First-principles data

Rh2O3(II)-type In2O3
functional: GGA-PBEsol
energy relative to the R-3c structure: 14.30 meV/atom

orthorhombic LaGaSe3 (Imma)
functional: GGA-PBE
energy relative to the R-3c structure: -1.21 meV/atom

hexagonal YTiO3 (P6_3/mmc)
functional: PBEsol+U
remark: doubtful: it includes the strain energy of another functional's geometry
energy relative to the R-3c structure: 8.03 meV/atom

LaFeO3 (Pm-3m)
functional: PBE+rVV10L
remark: doubtful: it includes the strain energy of another functional's geometry
energy relative to the R-3c structure: 20.87 meV/atom

A-type Y2O3 (P-3m1)
functional: r²SCAN
energy relative to the R-3c structure: 7.50 meV/atom

beta-Ga2O3 (C2/m)
functional: GGA-PBEsol
energy relative to the R-3c structure: -8.68 meV/atom

orthorhombic LaGaO3 (Imma)
functional: GGA-PBE
energy relative to the R-3c structure: -0.61 meV/atom

trigonal AlCl3 (P321)
functional: GGA-PBE
energy relative to the R-3c structure: 80.75 meV/atom

cubic YScO3 (Pm-3m)
functional: GGA-PBE
remark: doubtful: it includes the strain energy of another functional's geometry
energy relative to the R-3c structure: 395.2 meV/atom

Al2O3 (R-3)
functional: GGA-PBEsol
energy relative to the R-3c structure: 73.87 meV/atom

ferroelectric LiNbO3 (R3c), starting from the R3c structure
functional: RPBE
remark: doubtful: it includes the strain energy of another functional's geometry
energy relative to the R-3c structure: -29.92 meV/atom

rhombohedral InF3 (R-3c), initial space group R32
functional: vdW-DF-C09
energy relative to the R-3c structure: 0.00 meV/atom